Computed values

Crystal, Symmetry, Case, Theory, Remark, Result
HfTa2Nb3N6, No. 6, -, DFT-PBEsol, -, volume 10.6 Å³/atom
(010)-oriented HfNbO4 surface, No. 59, 5.4 Å thick film, DFT (r2SCAN), -, surface energy 1.48 J/m2
(110)-oriented ordered Mg0.75Zn0.25O surface, No. 123, 10.7 Å thick film, DFT-PBE, -, electron affinity 2.51 eV
PtNiAl3, No. 156, -, DFT-PBE, -, volume 15.1 Å³/atom
(110)-oriented beta-Sn surface, No. 141, 4.2 Å thick film, DFT-PBEsol, doubtful, density of states within about 0.2 eV of the Fermi level 0.556 states/eV per atom
(10-10)-oriented Cu2Al3 surface, No. 164, 10.8 Å thick film, DFT-PBE, -, mean distance to the nearest neighbour 2.475 Å; distance between the film's outermost nuclei 9.644 Å; shortest distance between two atoms 2.452 Å
(100)-oriented Co2NiSi6 surface, No. 139, 7.6 Å thick film, DFT-PBE, -, mean distance to the nearest neighbour 2.315 Å; distance between the film's outermost nuclei 6.058 Å; shortest distance between two atoms 2.264 Å
Cu2OSe, No. 115, "Se_i^{×} center, supercell size: 32 atoms", DFT-PBE, -, largest shift of a host atom 1.608 Å